The (001) surface plane of HfVTc (Imma, No. 74) was studied in r2SCAN meta-GGA, where its E_surf equals 2.9 J/m2. The (100) surface of Ca3Bi2O (Pbam) was studied in r2SCAN meta-GGA, where its E_surf equals 0.6 J/m2. Within r2SCAN meta-GGA, the (11-1) surface of Cd15Be8AuO24 (P1) (remark: may be polar) is found to have an E_surf of 0.9 J/m2. The (101) surface of HfGeTe3 (Pnma) was studied in r2SCAN+rVV10, where its E_surf equals 0.2 J/m2. Within r2SCAN meta-GGA, the (010) surface plane of magnesium pyrosulfate (P2₁2₁2₁, No. 19) is found to have an E_surf of 0.2 J/m2. Within r2SCAN meta-GGA, the (102) surface of CuHg2InSe4 (I-42m) is found to have an E_surf of 0.3 J/m2. Within r2SCAN+rVV10, the (111) surface plane of barium pyrophosphate (Pnma, No. 62) is found to have an E_surf of 0.8 J/m2. Within r2SCAN meta-GGA, the (201̄) surface plane of jeppeite (potassium hexatitanate) is found to have an E_surf of 0.8 J/m2. The (010) surface plane of Ti₃AlN (Cmcm, No. 63) was studied in r2SCAN meta-GGA, where its E_surf equals 2.3 J/m2. The (001) surface plane of HoRh₃As₂ (C2/m, No. 12) was studied in r2SCAN meta-GGA, where its E_surf equals 1.6 J/m2. The (001) surface of NbWS4 (Pm) was studied in r2SCAN+rVV10, where its E_surf equals 0.2 J/m2. Within r2SCAN meta-GGA, the (201) surface of CeIrSi (P213) is found to have an E_surf of 1.4 J/m2. The (201̄) surface plane of Cu₂HgGeTe₃S (Cm, No. 8) was studied in r2SCAN+rVV10, where its E_surf equals 0.5 J/m2. Within r2SCAN+rVV10, the (210) surface plane of AcAlO₃ (Pm3̄m, No. 221) is found to have an E_surf of 1.9 J/m2. The (001) surface plane of Ti₅Mn₄Ag (P4/mmm, No. 123) was studied in r2SCAN meta-GGA, where its E_surf equals 1.2 J/m2. Within r2SCAN meta-GGA, the (100) surface plane of Gd₁₁YAl₂₀O₄₈ (F222, No. 22) is found to have an E_surf of 1.7 J/m2. The (100) surface plane of Ta₃Sb (Pm3̄n, No. 223) was studied in r2SCAN+rVV10, where its E_surf equals 2.7 J/m2. Within r2SCAN meta-GGA, the (100) surface of PrGaO3 (Pnma) is found to have an E_surf of 1.4 J/m2. The (101̄1) surface plane of Hf₃Ru₃SnAs₂ (P6̄2m, No. 189) was studied in r2SCAN meta-GGA, where its E_surf equals 1.6 J/m2. Within r2SCAN+rVV10, the (110) surface of MoSi15F64 (P-43m) is found to have an E_surf of 0.1 J/m2. The (111) surface plane of palladium(II) selenide (P4₂/m, No. 84) was studied in r2SCAN meta-GGA, where its E_surf equals 0.8 J/m2. The (110) surface plane of VFeAs₂ (Pbcn, No. 60) was studied in r2SCAN meta-GGA, where its E_surf equals 1.1 J/m2. Within r2SCAN meta-GGA, the (101) surface plane of NiPtGe₂ (P2₁/m, No. 11) (no spin) is found to have an E_surf of 1.3 J/m2. The (110) surface plane of Ag₂CdSnSeS₃ (Pc, No. 7) was studied in r2SCAN meta-GGA, where its E_surf equals 0.3 J/m2. The (100) surface plane of orthorhombic dicalcium germanide was studied in r2SCAN+rVV10, where its E_surf equals 0.8 J/m2. Within r2SCAN meta-GGA, the (010) surface plane of YSnGe (Cmcm, No. 63) is found to have an E_surf of 1.0 J/m2. The (0001) surface plane of Hf₂CuAl₃ (R3̄m, No. 166) was studied in r2SCAN meta-GGA, where its E_surf equals 2.0 J/m2. Within r2SCAN meta-GGA, the (211) surface of Ti2Al (I4/mcm) is found to have an E_surf of 1.8 J/m2. Within r2SCAN meta-GGA, the (111) surface of ZnGeTeO6 (P42nm) (remark: may be polar) is found to have an E_surf of 1.3 J/m2. Within r2SCAN meta-GGA, the (203̄) surface plane of Ac₇Rh₅ (C2/m, No. 12) is found to have an E_surf of 0.7 J/m2. The (213̄0) surface plane of Sc₆FeSb₂ (P6̄2m, No. 189) was studied in r2SCAN meta-GGA, where its E_surf equals 1.1 J/m2. Within r2SCAN meta-GGA, the (11̄1) surface plane of MnFeB (C2/m, No. 12) is found to have an E_surf of 2.7 J/m2.